DFT results

[MS2] CsKCl2 (R-3m, rhombohedral), +1% biaxial strain in (0001), no Poisson relaxation: computed lowest direct band-gap energy E_dir = 5.514 eV
[PET-OMat-S+D3(BJ) (machine-learned potential)] HfZrS4 (P3m1, trigonal): E_form = -1.68 eV/atom
[MACE-MPA-0 (machine-learned potential)] PdNiSi4 (R-3m, rhombohedral) (remark: doubtful: it relaxed to a cell whose proportions differ from the given one's by over 8%): V/N = 14.9 A^3/atom
[GGA-PBEsol] Nb2MoGeSi5 (Cm): ρ_calc = 6.374 g cm⁻³, nearest-neighbor distance averaged over all atoms = 2.643 angstrom, lattice parameter a = 8.734 angstrom, unit cell dimension b = 3.249 angstrom, lattice parameter c = 9.784 angstrom, β angle of the conventional unit cell = 111.8 °
[GGA-PBEsol] ScGaAlN3 (I4mm, tetragonal), biaxial ε∥ = -3%, (001) plane: out-of-plane strain normal to (001) = 3.031 %
[GGA-PBE] SrInP (P-6m2, hexagonal): E_form = -0.50 eV/atom
[CHGNet 0.3.0 (machine-learned potential)] WMoO6 (Amm2, orthorhombic), biaxial ε∥ = +1%, (001) plane: lowest Γ-point phonon frequency excluding acoustic modes (imaginary reported as negative) = -40.26 cm⁻¹
[PBE+D3(BJ)] TiSeTe (P3m1): K0 = 39 GPa
[GGA-PBEsol] SnSi (Pmma), -3% biaxial strain in the (010) plane: first-shell Si bond distance (max.) = 2.561 angstrom, out-of-plane strain normal to (010) = 3.471 %
[GGA-PBE] MgZnO2 (P-4m2, tetragonal), biaxial ε∥ = -0.75%, (001) plane: lowest Γ-point phonon frequency excluding acoustic modes (imaginary reported as negative) = 177.4 cm⁻¹, mean clamped-ion dielectric constant = 3.761
[Stillinger-Weber (force field)] WMoSe4, two-dimensional structure, +1% equibiaxial in-plane strain: energy relative to the unstrained structure = 2.728 meV per atom, average in-plane stress σ2D (+ tensile, − compressive) = 1.379 N/m
[PBE+D3(BJ)] GaAl2B3N6 (Cm), +1.5% uniaxial strain along [010]: first-shell B bond distance (max.) = 1.571 angstrom, average lateral strain = -0.141 %
[GGA-PBE] FeCo9 (P-6m2), +1.5% uniaxial strain along [1-100]: V/N = 11.0 A^3/atom
[r²SCAN] Hf3Ta3BC5 (Cm, monoclinic), biaxial ε∥ = +0.8%, (001) plane: mean density of states in a window of roughly ±0.4 eV centred on EF = 0.246 states/eV per atom
[r²SCAN] NbWTe4, two-dimensional structure, +3% equibiaxial in-plane strain: lowest Γ-point phonon frequency excluding acoustic modes (imaginary reported as negative) = 70.26 cm⁻¹
[PET-MAD-S 1.6 (machine-learned potential)] Nb3WO8 (Immm, orthorhombic): V/N = 11.6 A^3/atom
[WC] AgGaS2 (Pmn21) (remark: doubtful: it includes the strain energy of another functional's geometry): E_form = -0.41 eV/atom [experiment: AgGaS2 (I-42d): formation enthalpy = -302.8 kJ/mol, or -0.7846 eV/atom (298 K, EMF)]
[r²SCAN] Al5P3As2 (Imm2, orthorhombic): V/N = 21.4 A^3/atom
[CHGNet 0.3.0 (machine-learned potential)] PtNiSi2 (Pmc2_1, orthorhombic), under uniaxial strain of +3.6% in the [010] direction: energy relative to the unstrained structure = 1.777 meV per atom, longitudinal stress in uniaxial tension (+) or compression (−) = 1.196 GPa
[LDA] Sc3GaO6 (R3, rhombohedral): V/N = 10.8 A^3/atom
[PET-OMat-S (machine-learned potential)] CrMoCN (R3m, rhombohedral) (remark: without LO-TO splitting): highest phonon wavenumber at q = 0 (without LO–TO splitting) = 677 cm⁻¹
[GLLB-SC] SnGeSi2O8 (P1), +1.5% uniaxial strain along [001], other dimensions held: computed band-gap energy = 6.52 eV
[GGA-PBE] GeSi2O6 (C2, monoclinic), uniaxial ε_[100] = -3%, ε⊥ = 0 (remark: doubtful): mh* (harmonic average over directions) = 3.587 m0
[GGA-PBEsol] Pd2GeSi (C222, orthorhombic): V/N = 15.1 A^3/atom